DFT results

| Crystal | System | Functional | Remark | Energy relative to the bulk rutile (P42/mnm) phase without strain [meV per cation] | Energy of the equally strained crystal that it was cut from relative to the bulk rutile (P42/mnm) phase without strain [meV per cation] |
|---|---|---|---|---|---|
| substrate-free brookite-type TiO2 film ((100) orientation, 6 cation layers) | indexed using lattice parameters 9.2, 5.4 and 5.1 Å, applied biaxial strain of -2%, nothing adsorbed | one-shot HSE06 on r2SCAN+rVV10 orbitals and geometries | not checked against measurements; these methods wrongly put other TiO2 phases below rutile | 294.0 | -23.2 |